DFT results

When an O atom (neighbours Ga at 1.82 Å (which has 4 O), In at 2.16 Å (5 O), In at 2.19 Å (6 O); 3.47 Å from the defect) at an O vacancy holding one H (charge +1; as H on metal; the missing O was bonded to 1 In, 1 Ga and 1 Zn; nearest metals In at 2.1 Å, Zn at 2.4 Å, Ga at 3.3 Å, In at 3.5 Å and Zn at 3.7 Å) in amorphous InGaZnO4 of low density (5.24 g/cm³) is calculated with HSE06 on r2SCAN geometries (remark: such values missed their lab check; a learned potential made the glass; includes a lasting rearrangement of the glass; the sign means little, as η is near 1), the ¹⁷O C_Q is 4.53 MHz and the quadrupole asymmetry parameter η is 0.98.
We ran HSE06 ΔSCF on r2SCAN+rVV10 geometries on a C atom (in a molecule with no bond to the surface; bonded to 2 H and 2 C) of intact adsorbed (2,4-dimethylpentadienyl)(ethylcyclopentadienyl)ruthenium on amorphous SiO2 with 4.1 OH per nm² (coverage 0.69 per nm²) (remark: not checked against measurements; one small patch, and a learned potential made the glass; the surface is metastable, as it has a lower form) and found that its core-level C 1s binding-energy shift (relative to C bonded to 2 H and 2 C in gaseous Ru(EtCp)(dmpd)) is -0.33 eV.
We ran PBEsol on Ru (P6<sub>3</sub>/mmc, #194) (pure shear stress on the (11-22) plane in the [11-2-3] direction) (remark: the same calculation in r2SCAN missed its lab check) and found that its ideal shear strength τ<sub>max</sub> (first peak of true stress vs. strain) is 24.9 GPa.
When the reaction Mo(CO)6 → Mo(CO)5* + CO at a full inhibitor layer of benzotriazole (bound by benzotriazole + NH2* → C6H4N3* + NH3; 3.4 per nm²), less one molecule per cell, on a-Si<sub>3</sub>N<sub>4</sub> surface bearing 4.3 NH<sub>2</sub> groups and 4.3 NH groups per nm² (supercell area 1.16 nm², p<sub>gas</sub> = 10 Pa) is calculated with transition-state theory on rev-vdW-DF2//r2SCAN+rVV10 (remark: not checked against measurements; its edge-sharing tetrahedra may be unusually reactive; one patch of a glass that a learned potential made; the slab has a lower form; with estimated vibrations), the log k (base 10, k in s⁻¹) for the surface reaction from the adsorbed state at 250 °C is -4.0.
We ran rev-vdW-DF2 on the reaction Si2H6* → 2 SiH3* on Mo(110) precovered with 5.3 Cl per nm² (1.12 nm² cell) (remark: the layer rearranges into a higher form than its reference, and a lower one may exist) and found that its Si···Si distance in the TS, breaking bond is 3.65 Å, its absolute value of the transition-state imaginary frequency, frozen slab is 138 cm-1, its net atomic Bader charges summed over the adsorbate in the transition state is -0.67 e and its ΔE<sub>ZPE</sub>‡ for the forward reaction is -0.03 eV.
When the surface reaction CH<sub>3</sub>* + O* ⟶ CH<sub>2</sub>* + OH* on the Ni(111) slab is calculated with rev-vdW-DF2 (remark: not checked against measurements), the reaction energy relative to isolated adsorbed species, without coadsorbate interactions is 0.24 eV.
We ran CCSD(T)//ωB97X-D3(BJ) on the gas-phase dissociative electron attachment e⁻ + SiCl2(OMe) → SiCl2⁻ + OCH3 (remark: not checked against measurements) and found that its thermodynamic threshold (T = 0 K) is 1.90 eV.
When RuO<sub>2</sub>(a) → RuO(a) + O(a) on the (110) face of CsCl-prototype RuSi terminated by both Ru and Si is calculated with r2SCAN+rVV10//rev-vdW-DF2 (remark: the same calculation in rev-vdW-DF2 missed its lab check; the surface itself rearranges; the barrier may be too low, as DFT didn't follow the whole path; the barrier may be far too high, as the path may not begin at the reactant's lowest pose), the E<sub>a</sub> from the adsorbed reactant is 1.15 eV.
When a polar Pca2_1 Hf<sub>0.5</sub>Zr<sub>0.5</sub>O<sub>2</sub>(111) slab between the (0001) faces of two ruthenium electrodes shorted together (6 cation planes thick, ordered alloy, at -2% biaxial strain, hcp Ru strained to fit the film, abrupt single-domain model, polarization counted from cubic fluorite, planes counted from the interface that the polarization points away from) is calculated with r2SCAN+rVV10 (remark: not checked against measurements), the avg. cation Bader charge, cation plane no. 1 is 2.58 e, the avg. cation Bader charge, cation plane no. 2 is 2.66 e, the avg. cation Bader charge, cation plane no. 3 is 2.67 e, the avg. cation Bader charge, cation plane no. 4 is 2.67 e, the avg. cation Bader charge, cation plane no. 5 is 2.66 e and the avg. cation Bader charge, cation plane no. 6 is 2.51 e.
When N on O's site in HfO2 (Pca21) (on the 4a site with 3 Hf + 1 O neighbours at a mean 2.21 Å) is calculated with DD-RSH-CAM (remark: this method missed its lab check on levels), the ZPL position for electron capture by a center of charge 0 is 4.01 eV, the relaxation energy E<sub>rel</sub> (electron capture, initial charge 0) is 1.28 eV, the mean phonon energy of the q → q − 1 electron-capture transition with q = 0 is 52 meV, the lower bound on the HR factor for electron capture at charge 0 is 24.4, the classical electron capture barrier ΔE<sub>b</sub> (initial charge 0) is 1.46 eV and the peak emission energy E<sub>em</sub> for electron capture at charge 0 (if radiative) is 2.73 eV.
When the coincidence interface of Rh(111) with Ta-terminated WC-type TaN(0001) (16:13 heterointerface supercell, azimuthal angle 13.9°, misfit strain of 1.5% and 1.5% accommodated in TaN) is calculated with r2SCAN (remark: an idealized interface), the lowest formation energy of an interfacial Rh vacancy (against bulk Rh) is 1.29 eV and the lowest formation energy of an interfacial Rh interstitial (against bulk Rh) is 5.15 eV.
When N(CH<sub>3</sub>)<sub>2</sub> ligand dissociation on Al/Ir-terminated IrAl(110) (Al(N(CH<sub>3</sub>)<sub>2</sub>)F* → AlF* + N(CH<sub>3</sub>)<sub>2</sub>*) is calculated with rev-vdW-DF2, the Al-N separation at the saddle point for the dissociating bond is 2.54 Å, the absolute value of the transition-state imaginary frequency, frozen slab is 176 cm-1, the net atomic Bader charges summed over the adsorbate in the transition state is 0.56 e and the ΔE<sub>ZPE</sub>‡ for the forward reaction is -0.04 eV.
We ran LC-ωPBE-D3(BJ)/SMD//B3LYP-D4 on H<sub>3</sub>O⁺-mediated Si–N bond hydrolysis in Si(NH<sub>2</sub>)<sub>3</sub>–N(CH<sub>3</sub>)SiH<sub>3</sub> (SiCN cluster model) in aqueous solution (3 additional explicit water molecules, 1 M etchant, associative mechanism) (remark: this method missed its lab check) and found that its ΔG(INT3, adduct) vs. separated reactants at 25 °C is -80.2 kJ mol⁻¹, its Gibbs energy of the fourth transition state relative to the separated reactants (Si-O forms and 2 H transfers, 25 °C) is -15.9 kJ/mol, its free energy ΔG of the fourth reaction intermediate referenced to infinitely separated reactants (adduct, 25 °C) is -94.5 kJ mol⁻¹, its ΔG of the fifth intermediate (adduct) vs. separated reactants at 25 °C is -66.1 kJ mol⁻¹, its Gibbs energy of the sixth transition state relative to the separated reactants (H transfer, 25 °C) is -63.9 kJ/mol and its INT6 adduct free energy at 25 °C referenced to infinitely separated reactants is -69.1 kJ mol⁻¹.
When the reaction Ni* + 2 Cl* + 2 HBr(g) → Ni vacancy + NiBr2(g) + 2 HCl(g) at a top Ni atom (originally bonded to 5 Cl) on NiCl2(10-14) (1.44 nm² cell) is calculated with HSE06-D3(BJ)//r2SCAN+rVV10 (remark: r2SCAN+rVV10 missed its lab check on which materials etch), the overall energy of reaction per atom etched is 2.98 eV.
When the gas-phase dissociation GaMe2(SMe) → GaMe2 + SMe is calculated with CCSD(T)//ωB97X-D3(BJ) (remark: not checked against measurements), the bond dissociation energy at 0 K is 3.65 eV.
We ran ωB97M(2)//PBE0-D3(BJ) on the gas-phase reaction TeH(NiPr2) → TeH + NiPr2 (remark: not checked against measurements; spin-orbit coupling is treated only roughly) and found that its bond dissociation enthalpy (BDE) at 298 K is 167.6 kJ mol⁻¹.
We ran LDA on r2SCAN+rVV10 geometries on a shorted capacitor of polar (Pca21) ZrO2 (001) between V-ended VN(111) electrodes (8 cation planes thick, rock-salt VN strained to fit the film, abrupt single-domain model, polarization counted from cubic fluorite) (remark: the same calculation in r2SCAN+rVV10 missed its lab check; the electrode is strained by up to 5.0%; includes any change in the interface's bonding) and found that its n-type SBH difference between polarization states (away from minus toward the electrode) is -0.20 eV.
When oxygen diffusion from below toward the Pt(111) surface (θ_O = 2.1 nm⁻², IS: lowest subsurface minimum at depth ≤ 2.15 Å, FS: lowest on-surface minimum) is calculated with RPBE on rescaled rev-vdW-DF2 geometries, the overall electronic energy barrier (w/o ZPVE) is 0.72 eV.
We ran r2SCAN on r2SCAN+rVV10 geometries on a Si atom (in C3H9Si; bonded to 3 C, and to O of the surface) of the adsorbed product of the step O-H* + SiMe3(NMe2) → O-SiMe3* + HNMe2 on GaN(0001) with OH (θ = 3/4) and H<sub>2</sub>O (θ = 1/4) coadsorbed on separate top-layer Ga atoms (θ = 0.95 nm⁻²) (remark: the slab has an unscreened polarization field; the surface is metastable, as it has a lower form; the product may have lower forms) and found that its ground-state Bader charge of Si is 2.92 e, its final-state Bader charge of Si, including the core-hole charge is 2.27 e and its gain in QTAIM electron population of the adsorbate due to the core hole (exaggerates the charge transfer) is 0.24.
We ran r2SCAN on an O atom (bonded to 3 In and 1 Ga; 3.04 Å from the defect) at interstitial H (charge -1; as H on metal; nearest metals In at 1.8 Å, In at 2.0 Å, Ga at 2.4 Å, In at 2.9 Å and In at 3.5 Å) in amorphous indium-gallium oxide (3:1 In:Ga) (remark: not checked against measurements; a learned potential made the glass; usually not the lowest form at this charge; includes a lasting rearrangement of the glass; without the cell's charged background, about 0.2 eV higher per unit of positive charge; with the core hole its sign may differ) and found that its initial-state contribution to the O 1s binding energy shift from the average over O atoms in the defect-free film is 0.07 eV and its O 1s binding energy shift in the initial-state approximation, relative to the same atom without the defect is -0.02 eV.
We ran LDA on cerium-doped tetragonal-phase HfO<sub>2</sub> (P42/nmc), doping level 12.5% of cation sites (film constrained in plane to the (111) net of the polar phase, biaxially strained by 0%, own lowest-energy orientation, alloy modeled by one Hf<sub>28</sub>Ce<sub>4</sub>O<sub>64</sub> SQS) (remark: not checked against measurements; the tetragonal cell is distorted, and is tetragonal only on average) and found that its theoretical bandgap energy (counting any defect levels) is 2.06 eV.
We ran PBE0-D3(BJ)//ωB97X-D3(BJ) on I atom loss from gaseous SiHBrI to form SiHBr (remark: not checked against measurements) and found that its bond dissociation energy at 0 K is 2.14 eV.
We ran RPBE ΔSCF on r2SCAN+rVV10 geometries on a surface Ni atom (bonded to H and 5 Si, and to Si of the adsorbate; 0.2 Å above the adsorbate-free surface's top heavy atom) beside intact adsorbed SiH3(NiPr2) on NiSi(010) (clean surface, Pnma indexing, b = shortest axis) (θ = 0.89 nm⁻²) (remark: its lab check passed, but had no case like this; the thin slab distorts; the surface is metastable, as it has a lower form; its calibration, in a metal, may not carry over) and found that its Fermi-referenced Ni 2p3/2 XPS binding energy calibrated to a single measured peak is 853.22 eV.
When Pt<sub>7</sub>Cu (Fm-3m, #225) (structure optimized with r2SCAN) is calculated with r2SCAN + Boltzmann transport with a constant mean free path (remark: this method missed its lab check; the mean Hall coefficient's sign depends on the scattering that is assumed; the bands' parts of the mean Hall coefficient nearly cancel, so unequal scattering could change even its sign), the ordinary low-field Hall coefficient R<sub>H</sub> at 295 K (negative for electrons) is 0.154 ×10⁻¹⁰ m³/C.
When H atom loss from gaseous PH<sub>2</sub>F to form PHF is calculated with CCSD(T)//ωB97X-D3(BJ) (remark: not checked against measurements), the bond dissociation energy at 0 K is 3.32 eV.
We ran DD-PBE0 on HSE06 geometries on a Ge-for-Zr substitution in monoclinic ZrO<sub>2</sub> (charge +1, spin 1/2, about C1 symmetry, nucleus: O with 1 Ge at 1.92 Å and 3 Zr at 2.26 to 2.79 Å, 2.47 Å from the atom with the most spin) and found that its Fermi contact hyperfine coupling a<sub>iso</sub> of ¹⁷O is -15.4 MHz, its anisotropic part b of the ¹⁷O hyperfine interaction (A∥ = a<sub>iso</sub> + 2b) is -17.9 MHz, its ¹⁷O C<sub>Q</sub> is -4.51 MHz and its N↑ − N↓ in the atom's Voronoi cell is 0.106 electrons.
When gaseous Hf(NEtMe)2 (name: bis(ethylmethylamido)hafnium) is calculated with ωB97M-V//ωB97X-D3(BJ), the Hf 6s weight in the hole orbital created by vertical ionization is 60 %, the Hf 5d weight in the hole orbital created by vertical ionization is 32 %, the fraction of the vertically ionized orbital outside the occupied free-atom shells is 4 % and the r<sub>rms</sub> of the orbital vacated on vertical ionisation is 1.9 Å.
We ran PBE0-D3(BJ) on the gas-phase reaction LaCp3(NH2Me) → LaCp3 + MeNH2 (remark: not checked against measurements) and found that its bond dissociation enthalpy (BDE) at 298 K is 81.2 kJ mol⁻¹ and its ΔrS(298 K, 1 bar) is 150 J/(mol K).
When a Na interstitial in YAl<sub>3</sub>N<sub>4</sub> (Cm, #8) (alloy with ordered site occupancies) is calculated with r2SCAN (remark: a lower state may be missing), the number of unpaired spins in charge state +1 is 0.0 and the number of unpaired spins in charge state 0 is 1.
When an In atom (bonded to 6 O at 2.16 to 2.25 Å) in amorphous indium-zinc oxide (1:1 In:Zn) (sample 3, generated by quenching, no defect introduced) is calculated with LAK on r2SCAN geometries (remark: such values missed their lab check, which had only other elements; a learned potential made the glass), the ¹¹⁵In quadrupolar coupling constant C_Q is 121 MHz.
When adsorbed NH<sub>3</sub> on bare Pd(111) (0.95 intact molecules per nm²) is calculated with r2SCAN+rVV10 (remark: this method missed its lab check), the adsorption energy E<sub>ads</sub> (negative = exothermic) is -1.10 eV.
We ran r2SCAN+rVV10//rev-vdW-DF2 on the reaction MoHCp2* → MoCp2* + H* on Mo/Si-terminated tetragonal MoSi2(110) (remark: the same calculation in rev-vdW-DF2 missed its lab check) and found that its E<sub>a</sub> from the adsorbed reactant is 0.63 eV.